At the HSE06 level, V_O–F complex near the a-Al₂O₃/a-InGaZn₄O₇ interface (2.2 Å into the a-InGaZn₄O₇ from interface 1) (remark: one site in one model; a lower structure may be missing; not checked against measurements) shows a binding energy (positive if bound) relative to a free F atom (Fermi level at the VBM of amorphous InGaZn4O7) of 3.82 eV and a binding energy (positive if bound) relative to a free F atom (Fermi level at mid-gap of amorphous InGaZn4O7) of 5.06 eV.